{"formula": "Cl(ads) on TaSi2(10-12) (Si termination, I precoverage 6.5 nm⁻²)", "case": "slab cell with a surface area of 1.53 nm²", "xc": "r2SCAN+rVV10//rev-vdW-DF2", "remark": "the same calculation in rev-vdW-DF2 missed its lab check on clean surfaces; the surface itself rearranges; the search may have missed a lower arrangement of the layer", "binding energy to the surface (negative if bound) [eV]": -2.92, "coverage-induced change in adsorption energy from the clean surface (positive if weaker) [eV]": 0.80}